DFT results

CHGNet 0.3.0 (machine-learned potential) predicts that a free-standing 2D crystal of Bi2Sb2Te3Se3 has an energy of mixing from BiSbTe3 and BiSbSe3 as such sheets of -15.88 meV/atom.